Calculated properties

Al4B2O (Cm)
functional: MACE-MPA-0 (machine-learned potential)
polycrystalline transverse sound velocity: 3.505 km/s
Debye temperature (elastic): 478.0 K

Ni3PtAs8 (#148)
functional: PBEsol
polycrystalline transverse sound velocity: 2.940 km/s
Debye temperature (elastic): 386.1 K

Pt3PdBi3Sb5 (#1)
functional: MACE-MPA-0 (machine-learned potential)
polycrystalline transverse sound velocity: 1.784 km/s
Debye temperature (elastic): 204.4 K

Na6SbPS8 (#81)
functional: MACE-MPA-0 (machine-learned potential)
polycrystalline transverse sound velocity: 1.392 km/s
Debye temperature (elastic): 164.8 K